Computed values

* gaseous HfPh(OMe)3, name: trimethoxo(phenyl)hafnium: ωB97M-V//ωB97X-D3(BJ) (remark: the ion is at best metastable) hafnium 5d content of the orbital containing the added electron in the relaxed negative ion 44 %, hafnium 6s content of the orbital containing the added electron in the relaxed negative ion 28 %, carbon 2p content of the orbital containing the added electron in the relaxed negative ion 6 %, proportion of the additional electron's orbital in the relaxed negative ion not described by the free atoms' occupied shells 16 %, RMS radius of the excess-electron orbital in the relaxed anion 2.4 Å
* wurtzite Al0.75Sc0.25N doped with 16.7% Y on the cation sites, (0001) film, +3% biaxial strain, one Al28Sc12Y8N48 SQS: r²SCAN+rVV10 effective CN of N 3.6, average bond length of N 1.998 Å